Simulation summary

Calculations on a Zn atom (bonded to 4 O; 3.76 Å from the defect) at interstitial H (charge -1; as H on metal; nearest metals In at 1.9 Å, In at 1.9 Å, Ga at 2.8 Å, Ga at 2.8 Å and Zn at 3.2 Å) in InGaZnO4 (amorphous) with r2SCAN (remark: such values missed their lab check; a learned potential made the glass; usually not the lowest form at this charge; includes a lasting rearrangement of the glass) yield a quadrupole coupling C_Q of ⁶⁷Zn of 33.5 MHz and a field-gradient asymmetry η of 0.23.